a free-standing (001) film of 6 cation layers cut from polar orthorhombic (Pca21) HfO2, polar axis c, with 1 × (O replaced by 2 F) on each face per 26 Å² cell, faces named by its polarization as cut by r2SCAN+rVV10 (remark: not checked against measurements; the film left that phase as it relaxed, and what it became depends on the search) → excess normal force per unit width per face along the 5.01 Å cell edge (positive in tension) -1.90 N/m, excess in-plane normal force per unit width per face perpendicular to the 5.01 Å cell edge (positive in tension) 2.14 N/m, absolute excess shear stress per surface along the 5.01 Å lattice vector 1.01 N/m